1. (110)-oriented Mn1 Zr4 surface in I4/m, 11.0 Å thick layer: vdW-DF-C09 (remark: doubtful: it includes the strain energy of another functional's geometry) surface energy 1.82 J/m²
2. Cd3 I3 P1 in Pm, substitutional Si on the P site (Si_P), on 1 of 4 sublattice sites: PET-OMat-S (machine-learned potential) substitution energy 1.55 eV
3. Zr2NbIn, (110) film, about 12 Å thick, with Al for the outermost In: r2SCAN density of states within about 0.2 eV of the Fermi level 1.096 states/eV per atom
4. (100)-oriented La1 Si3 Sr1 surface in Cmcm, 9.0 Å thick layer: HSE06 (remark: doubtful: it includes the strain energy of another functional's geometry) surface energy 1.05 J/m²
5. Hf4 Se10 Zr1 in C2/m: r²SCAN+D3(BJ) (remark: doubtful) electron effective mass 0.50 electron masses
6. Ag1 F1 Pb1 Se1 in P4/nmm, neutral H interstitial (H_i), simulation box of 32 atoms: HSE06 calculated widest gap near the Fermi level 1.772 eV, calculated gap between filled and empty levels 0.000 eV
7. (100)-oriented C4 Cr1 Mo3 surface in Imm2, 4.3 Å thick layer: BLYP (remark: doubtful: it includes the strain energy of another functional's geometry) surface energy 2.79 J/m²
8. Ag1 P1 S4 Zn1 in I-4: PBEsol electron effective mass 0.36 electron masses
9. (100)-oriented Ag2 Al6 Ga1 surface in C2/m, 12.7 Å thick layer: WC density of states within about 0.2 eV of the Fermi level 0.444 states/eV per atom
10. Mo3 Nb4 Rh1 in Pmmm, substitutional Hf on the Nb site (Hf_Nb) (next to 4 Mo and 4 Rh), on 1 of 16 sublattice sites: PBEsol substitution energy -0.51 eV
11. Zr3Au3Cu2 in P-62m, Hf substituting for Zr, 1 in 9: r²SCAN+SOC (remark: doubtful: it includes the strain energy of another functional's geometry) substitution energy 0.09 eV
12. InSbTe4 in C2/m, (100) surface, 11.1 Å film: r2SCAN work function 5.13 eV